reaction HCOOH* → COOH* + H* on Ru(0001) precovered with 2.9 TMM per nm², 1.02 nm² cell, tmm: trimethylenemethane / harmonic transition-state theory on RPBE//rev-vdW-DF2 (remark: the barrier may be far too high, as the top wasn't joined to the reactant; any barrier to entering the layer is left out; no saddle, as the path falls straight to the products) / log10 of the probability of reaction per impinging gas molecule at 300 °C, provided the layer does not block it: -16.8